DFT results

MnRhPdGa in I-4m2, (100) surface; r2SCAN; electron work function: 4.4 eV
CaCuAl in Imma, (103) surface; r2SCAN; electron work function: 3.1 eV
AlRe₄Ta₃ in I4/mmm, (1 0 2)-oriented surface; PBEsol; electron work function: 4.4 eV
Co₇Ge in C2/m, (0 0 1)-oriented surface; r2SCAN; electron work function: 4.7 eV